DFT results

With optB88-vdW//rev-vdW-DF2, we obtain for the reaction CH3CH* + O* → CH3C* + OH* on Rh(100) (remark: not checked against measurements) a reaction energy (each species adsorbed separately) of -0.84 eV.